First-principles data

- Ti5Ru (P4/mmm), (110) surface, 4.3 Å film: GGA-PBEsol E_vac − EF 4.19 eV
- Hg2SeTe (No. 31): PBEsol+D3 computed electronic band gap 0.00 eV
- PtB (No. 164), (10-10) facet, thickness t = 10.6 Å: r2SCAN+SOC specific surface energy 1.64 J/m²
- Nb2Co5Ir (No. 139): PET-OMat-S (machine-learned potential) Voigt–Reuss–Hill shear modulus 125.3 GPa, E_VRH 316.2 GPa, highest zone-center phonon frequency of the computed cell 258.9 cm-1, mixing energy relative to NbIr3 and NbCo3 in the Pm-3m structure 6.689 meV atom⁻¹, Hill-averaged Poisson ratio 0.262, polycrystalline longitudinal elastic wave velocity vl 5.954 km/s
- La6PS5 (No. 12): GGA-PBEsol density of electronic states g(E) within roughly 0.4 eV on either side of the Fermi level 0.475 states/eV per atom
- AgTlS (No. 62), neutral Cu interstitial (Cu_{i}), 24 atoms per supercell, pure elements as reference: r²SCAN E_form 1.09 eV
- Hf4AlGe7 (No. 5), neutral Hf vacancy (VHf) (next to 2 Al and 8 Ge), 48-atom simulation cell: r2SCAN+SOC density of electronic states g(E) within roughly 0.4 eV on either side of the Fermi level 0.256 states/eV per atom
- La3Co2Ge4 (No. 12), (010) facet, thickness t = 8.3 Å: GGA-PBEsol specific surface energy 1.41 J/m²